{"formula": "Na3As-type Li₃P", "xc": "MACE-MPA-0 (machine-learned potential)", "remark": "without LO-TO splitting", "ω_max(Γ) [1/cm]": 438}
{"formula": "PtPd₂TiSi₄", "sg": "Pm, No. 6", "xc": "SevenNet-l3i5 (machine-learned potential)", "remark": "doubtful: it relaxed to a cell whose proportions differ from the given one's by over 8%; without LO-TO splitting", "ω_max(Γ) [1/cm]": 380}
{"formula": "YSc₄BN₆", "sg": "P3m1, No. 156", "xc": "PET-MAD-S 1.6 (machine-learned potential)", "remark": "without LO-TO splitting", "ω_max(Γ) [1/cm]": 1181}
{"formula": "Li6Pb5Al", "sg": "P3m1", "xc": "PET-MAD-S 1.6 (machine-learned potential)", "remark": "without LO-TO splitting", "ω_max(Γ) [1/cm]": 303}